Calculated properties

When RbMgAsCl6 [P312] is calculated with GGA-PBEsol, the lowest optical phonon at the zone centre (negative if imaginary) is 50.69 cm⁻¹, the mean electronic relative permittivity is 3.113, the long-wavelength refractive index (mean over directions) is 1.764 and the birefringence (extraordinary less ordinary index) is -0.172.
When Ag2La2ON3 [No. 6] is calculated with HSE, the lowest optical phonon at the zone centre (negative if imaginary) is 43.52 cm⁻¹.